Computed values

transition-state theory on rev-vdW-DF2//r2SCAN+rVV10 (no better than guessing on published processes) predicts that the initial uptake of (cyclopentadienyl)tris(dimethylamido)hafnium after the inhibitor bis(dimethylamino)dimethylsilane (100 Pa; a layer with a one-molecule gap in each cell wherever it stays) on pair of bare Ru(0001) and, as its reference, amorphous HfO2 with 6.7 OH/nm² (P_prec = 10 Pa) (remark: this method missed its lab check on sticking probabilities; first steps on ideal surfaces, not a film's selectivity; one patch of a glass that a learned potential made; this approach missed its lab check on selectivity; uptake on HfO2 is rough; uptake on Ru(0001) may be too high) has a log10 of the uptake rate on Ru(0001) over that on HfO2 (150 °C) of 3.8, a log10 of the uptake rate on Ru(0001) over that on HfO2 (250 °C) of 4.3 and a log10 of the uptake rate on Ru(0001) over that on HfO2 (350 °C) of 3.7.